Simulation summary

formula, space group, method, remark, formation energy [eV/atom], experimental value
tetragonal BaPdAlSi2, "I-4m2, no. 119", BEEF-vdW, -, -0.50, -
monoclinic CaCdAg4S4, "C2/m, no. 12", r2SCAN, -, -0.68, -
Zr4BiAs3Se4, Cm, PET-OMAD-S (machine-learned potential), -, -1.05, -
tetragonal Ba2SrAg, "P4mm, no. 99", PET-OMAD-S (machine-learned potential), -, -0.08, -
BaSr2CaS4, Cmmm, MS0, -, -2.34, -
cubic Al8As7N, "F-43m, no. 216", PET-OMat-S (machine-learned potential), -, -0.46, -
hexagonal BaAuO2, "P63/mmc, no. 194", HSE06, -, -1.20, -
tetragonal SrAuSn3, "I4mm, no. 107", HSE06, doubtful: it includes the strain energy of another functional's geometry, -0.42, -
rhombohedral V4W, "R-3m, no. 166", HSE06, doubtful: it includes the strain energy of another functional's geometry, -0.03, -
ScVF6, Fm-3m, OFR2, -, -3.41, -
trigonal ordered Mg0.25Cd0.75S, "P3m1, no. 156", PET-OMat-S (machine-learned potential), -, -0.84, -
famatinite-type Cu3SbSe4, -, r2SCAN+SOC, doubtful: it includes the strain energy of another functional's geometry, -0.23, "formation enthalpy -178.6 kJ/mol (298 K, EMF)"
orthorhombic La2PdCu3, "Pmm2, no. 25", MS2, doubtful: it includes the strain energy of another functional's geometry, -0.32, -
InAl4As4Sb, Imm2, r2SCAN, -, -0.48, -
tetragonal Sr2RuAgSi2, "P-4m2, no. 115", mBEEF, doubtful: it includes the strain energy of another functional's geometry, -0.28, -
orthorhombic ordered Hf0.5Zr0.25Ti0.25N, "Pmmm, no. 47", PBEsol, -, -1.88, -
Sc2ZnAl3, R-3m, PET-OMat-S (machine-learned potential), -, -0.47, -
TlGa3Al2P6, P3m1, PBEsol, -, -0.33, -
Cd2Zn3Se2Te3, R3m, HSE06, -, -0.67, -
rhombohedral BaCuNiGa, "R3m, no. 160", r2SCAN, -, -0.22, -
monoclinic Ag4InBi3Sb4, "Pm, no. 6", SG4, -, 0.05, -
rhombohedral ordered Ga0.8Al0.2As0.6Sb0.4, "R3m, no. 160", LDA, -, -0.23, -
tetragonal ordered Ba0.25Sr0.75ClF, "I4mm, no. 107", SevenNet-0 (machine-learned potential), -, -3.17, -
monoclinic Sn2Sb2Te2Se3, "Cm, no. 8", r2SCAN, -, -0.22, -